DFT results

According to DFT-r2SCAN, cubic Ga4Ru4Ca3 [I-43m, cubic] has a volume of 20 Å³/atom.